Calculated properties

the barium lead sulfide Ba$_2$PbS$_3$ [P$\bar{3}$m1] (ordered P3m1 structure with 17% unlike-atom pairs) was studied in DFT-LDA (remark: doubtful: it includes the strain energy of another functional's geometry), where its energy difference ΔE with respect to the P$\bar{3}$m1 arrangement having 33% dissimilar-atom pairs equals 0.144 meV per atom.
Within B1WC, Pb$_3$S$_2$Te [P$\bar{3}$m1] (ordered P3m1 structure with 17% unlike-atom pairs) (remark: doubtful: it includes the strain energy of another functional's geometry) is found to have an energy difference ΔE with respect to the P$\bar{3}$m1 arrangement having 33% dissimilar-atom pairs of -0.294 meV per atom.